Q: What does binary-encounter-Bethe (BEB) theory on G0W0 levels//ωB97X-D3(BJ) give for gaseous Mo(iPrCp)2H2 (name: dihydridobis(isopropylcyclopentadienyl)molybdenum) (remark: not checked against measurements)?
A: The peak total electron-impact ionisation cross-section is 50.7 Å² and the electron energy at which the ionization cross section peaks is 69 eV.

Q: What does binary-encounter-Bethe (BEB) theory on G0W0 levels//ωB97X-D3(BJ) give for gaseous ZrO (name: zirconium monoxide) (remark: not checked against measurements; a ground state's spin is unsure; spin-contaminated)?
A: The peak total electron-impact ionisation cross-section is 7.66 Å² and the electron energy at which the ionization cross section peaks is 61 eV.

Task: estimate the binary-encounter-Bethe (BEB) theory on G0W0 levels//ωB97X-D3(BJ) result for gaseous ZrMeCl2 (name: dichloro(methyl)zirconium) (remark: not checked against measurements).
Answer: peak total electron-impact ionisation cross-section 15.2 Å² and electron energy at which the ionization cross section peaks 68 eV

Task: estimate the binary-encounter-Bethe (BEB) theory on G0W0 levels//ωB97X-D3(BJ) result for gaseous GaMe2(NHtBu) (name: (tert-butylamido)dimethylgallium) (remark: this method missed its lab check).
Answer: peak total electron-impact ionisation cross-section 24.1 Å²

Task: estimate the binary-encounter-Bethe (BEB) theory on G0W0 levels//ωB97X-D3(BJ) result for gaseous GaHEt2 (name: diethylhydridogallium) (remark: this method missed its lab check).
Answer: peak total electron-impact ionisation cross-section 16.0 Å²

Q: What does binary-encounter-Bethe (BEB) theory on Hartree-Fock orbitals with an ωB97M-V threshold give for gaseous AlCl3(OH2) (name: aquatrichloroaluminium) (remark: this method missed its lab check)?
A: The peak total electron-impact ionisation cross-section is 13.8 Å².

Task: estimate the binary-encounter-Bethe (BEB) theory on G0W0 levels//ωB97X-D3(BJ) result for gaseous In(NMe2) (name: (dimethylamido)indium) (remark: this method missed its lab check).
Answer: peak total electron-impact ionisation cross-section 13.8 Å²

Task: estimate the binary-encounter-Bethe (BEB) theory on G0W0 levels//ωB97X-D3(BJ) result for gaseous GeH(GeH3) (name: (germyl)hydridogermanium) (remark: this method missed its lab check).
Answer: peak total electron-impact ionisation cross-section 9.99 Å²

Q: What does binary-encounter-Bethe (BEB) theory on Hartree-Fock orbitals with an ωB97M-V threshold give for gaseous AsO(OH)2 (name: dihydroxooxoarsenic) (remark: this method missed its lab check; its ionization threshold is unsure)?
A: The peak total electron-impact ionisation cross-section is 7.41 Å².

Task: estimate the binary-encounter-Bethe (BEB) theory on G0W0 levels//ωB97X-D3(BJ) result for gaseous Si(NMe2)2(NEtMe) (name: bis(dimethylamido)(ethylmethylamido)silicon) (remark: this method missed its lab check).
Answer: peak total electron-impact ionisation cross-section 32.8 Å²

Task: estimate the binary-encounter-Bethe (BEB) theory on G0W0 levels//ωB97X-D3(BJ) result for gaseous AlHMe2 (name: hydridodimethylaluminium (DMAH)) (remark: this method missed its lab check).
Answer: peak total electron-impact ionisation cross-section 10.3 Å²

Q: What does binary-encounter-Bethe (BEB) theory on Hartree-Fock orbitals with an ωB97M-V threshold give for gaseous InBr3(SMe2) (name: tribromo(dimethyl sulfide)indium) (remark: this method missed its lab check)?
A: The peak total electron-impact ionisation cross-section is 24.3 Å².